At the the study of doping limits (r2SCAN, against HSE06's band edges) level, Cu2AlBS4 in I-4 shows a depth of the n-type pinning level below the bottom of the conduction band of 1.54 eV, a p-type pinning energy relative to the VBM of -0.24 eV and a larger of the n-type and p-type doping limits of 1.54 eV.
At the r2SCAN+rVV10 level, rhombohedral Bi(N3)3 (0001) in R-3, no. 148 shows an E_vac − E_VBM (semilocal DFT) of 7.33 eV and a χ (semilocal DFT) of 4.47 eV.
According to r²SCAN, monoclinic Mn2V3O8 in C2/m, no. 12 has a ΔHf of -2.43 eV per atom.
According to r2SCANh, Ag4Ir3Nb(SO4)8 in C2/m (remark: the magnetic order is undecided) has a largest local moment of 1.04 Bohr magnetons and a μ0M of 0.04 T.
According to DD-RSH-CAM with spin-orbit coupling, orthorhombic Cd3ZnO4 in Pmn21, no. 31 has a theoretical excess of the smallest direct bandgap over the fundamental bandgap at the DD-RSH-CAM level of 0.00 eV.
According to r²SCAN, orthorhombic ZrMnAl in Amm2, no. 38 has a volumetric mass density of 5.55 g/cm^3, an energy relative to competing phases of 31 meV atom⁻¹, a cohesive energy of 4.59 eV per atom and a total density of states (TDOS) at EF of 0.56 per eV per atom.
According to the study of doping limits (r2SCAN+rVV10, against HSE06's band edges), In2AlP3 in I-4m2 has a depth of the n-type pinning level below the bottom of the conduction band of -0.23 eV and a p-type pinning energy relative to the VBM of -0.22 eV.
According to r²SCAN, Ho2CoAl8 in P4/mmm has a ΔHf of -0.46 eV per atom.